Computed values

crystal	symmetry	functional	C33 [GPa]	C44 [GPa]	isotropic Poisson ratio (VRH)	aggregate compressional wave velocity VP [km/s]	aggregate shear-wave velocity VS [km/s]	θD from the mean sound velocity [K]
MgV4GaC2	P-6m2	DFT-PBEsol	263.1	99.39	0.210	7.388	4.478	638.6